formula; method; remark; result
adsorbed Zn monomer at a type-B step (triangular microfacet) on Ag(111); r2SCAN+rVV10; "this method missed its lab check on barriers; a lower route may have been missed"; hopping barrier for interlayer transport down the step, measured from the upper-edge site 0.191 eV
adsorbed Ru monomer at a type-B step (triangular microfacet) on Hf(0001); RPBE; "the same calculation in r2SCAN+rVV10 missed its lab check on barriers; the adatom is metastable, as it's lower once it enters or rearranges the surface; the program warned about an electronic state"; "hopping barrier for interlayer transport down the step, measured from the upper-edge site 1.755 eV; step-edge exchange barrier for downward transport, referenced to the adatom at the upper edge 0.377 eV"
adsorbed Zr monomer at a type-B step (triangular microfacet) on Ru(0001); r2SCAN+rVV10; "this method missed its lab check on barriers; the program warned about an electronic state; the slab's magnetism may be an artefact"; "hopping barrier for interlayer transport down the step, measured from the upper-edge site 0.976 eV; Schwoebel barrier for hopping over the step edge (descent saddle less terrace saddle) 0.877 eV; step-edge exchange barrier for downward transport, referenced to the adatom at the upper edge 0.671 eV; step-edge (Ehrlich–Schwoebel) barrier for interlayer exchange, descent saddle minus terrace saddle 0.572 eV"